Simulation summary

| Formula | Case | Method | Remark | E − E_v of Si for the vertical -1 → 0 transition [eV] | Franck-Condon relaxation energy in charge state 0 after the vertical transition from -1 [eV] | ΔQ = (Σ m_i ΔR_i²)^½ between charge states 0 and -1 [amu^½ Å] |
|---|---|---|---|---|---|---|
| a Si vacancy near the interface of SiO2 on Si(111) | 3.8 Å into the Si from interface 2, at a site bonded to 4 Si | HSE06 | one site in one model; one charge is only metastable; a nearby site is lower; a lower state of another sort isn't counted; includes a wider rearrangement of the stack; the defect moves or rebonds away from this site; this method missed its lab check; includes rebonding | 0.56 | 0.61 | 12.6 |